Computed values

Calculations on intermetallic Ag7Pb (Fm-3m, No. 225) with r2SCAN+rVV10 yield a formation energy of 0.06 eV/atom. With HSE06+D3(BJ), we obtain for hafnium tantalum tin sulfide (HfTaSnS6) (P3m1, No. 156) a theoretical band gap of 0.00 eV.